Calculated properties

monoclinic ZrO2, Mg-N pair (MgZr–NO), charge +2, spin 1/2, on the O site with 3 Zr at a mean 2.09 Å, about C1 symmetry, nucleus: Zr with 7 O at 2.09 to 2.28 Å, 3.31 Å from the atom with the most spin
functional: r²SCAN on HSE06 geometries
remark: the isotropic part lacks core polarization; in a test radical the isotropic part was over 25% off the all-electron value
axial ⁹¹Zr hyperfine coupling b (A∥ = a + 2b): -2.86 MHz